DFT results

Formula, Case, Method, Remark, Reaction energy (electronic) [eV], "ΔG_rxn (200 °C, each gas at 1 bar) [eV]", "ΔG_rxn (300 °C, each gas at 1 bar) [eV]", "ΔG_rxn (400 °C, each gas at 1 bar) [eV]"
reaction MoCp(CO)2(NO)(g) + 14/5 CH3OH(g) → Mo(s) + 3/5 CpH(g) + 29/5 HCHO(g) + HCN(g), -, optB88-vdW//rev-vdW-DF2, "this method missed its lab check, putting depositions too far uphill", 5.17, 2.02, 1.48, 0.95
reaction 3 Al(CH3CH(CH2)CH3)3(g) + Cu(P(CH3)3)(acac)(g) → CuAl2(s) + Al(CH3CH(CH2)CH3)2(acac)(g) + 7 CH3C(CH2)CH3(g) + P(CH3)3(g) + 7/2 H2(g), acac: acetylacetonate, optB88-vdW//rev-vdW-DF2, "this method missed its lab check, putting depositions too far uphill", 2.29, -4.51, -5.71, -6.91